DFT results

formula	space group	system	method	result
CdMnTi2O6	R3	-	MACE-MPA-0 (machine-learned potential)	compression modulus 165 GPa
Zr4S5Se3	Pm	-	PBE+D3(BJ)	conduction-band effective mass 0.58 m0
Zr3Ge3N8	R-3m	-	HSE06@PBE	theoretical bandgap 2.40 eV
Fe3Co2Ni	P4/mmm	+0.5% biaxial strain in the (100) plane	MACE-MPA-0 (machine-learned potential)	ΔE vs. the undeformed cell 0.326 meV/atom; average in-plane stress (σxx + σyy)/2 (tensile > 0) 0.908 GPa
Mn2CoNiP2	Pmn21	+1.5% biaxial strain in the (001) plane	MACE-MPA-0 (machine-learned potential)	cell volume per atom 11.6 Å^3/atom
indium trichloride (InCl3)	-	two-dimensional structure, fixed InBr3 cell	r2SCAN	mean nearest-neighbour distance 2.571 Å; vertical distance between the top and bottom atoms 2.841 Å; average Cl-site bond length (2 nearest neighbors) 2.571 Å
Ni4GeSi3	Pm	-	SevenNet-0 (machine-learned potential)	Hill shear modulus 35.47 GPa; E_VRH 98.95 GPa
Na2BeSiO4	Pc	-	PBE+D3(BJ)	theoretical minimum direct band gap 4.829 eV
Sn2SiGeO8	Pmmm	-	r2SCAN	calculated density 6.216 g/cc; mean nearest-neighbour distance 1.876 Å; lattice parameter a 5.993 Å; b-axis lattice constant 6.404 Å; c-axis length 6.489 Å
HfZrTi2O8	C2/m	biaxial ε∥ = +0.5%, (100) plane	PBEsol	directionally averaged hole effective mass (harmonic mean) 1.980 m0; ΔE vs. the undeformed cell 0.494 meV/atom; average in-plane stress (σxx + σyy)/2 (tensile > 0) 1.512 GPa
NaAgBr2	P3m1	-	r2SCAN	enthalpy of formation -1.22 eV atom⁻¹
CdSnO3	R32	-	MACE-MPA-0 (machine-learned potential)	Hill shear modulus 47.29 GPa; E_VRH 127.3 GPa; C11 225.1 GPa; C12 132.6 GPa; C13 90.07 GPa; C33 186.3 GPa